Calculated properties

AlN (P63mc), ordered alloy with In on 1 of 8 Al sites, wurtzite structure, neutral Al7InN8 cell of symmetry P3m1, in tension along [0001], other stresses relaxed
functional: r²SCAN
elastic strain energy per atom under a tensile strain of 14%: 202.2 meV atom⁻¹
elastic strain energy per atom under a tensile strain of 15%: 227.7 meV atom⁻¹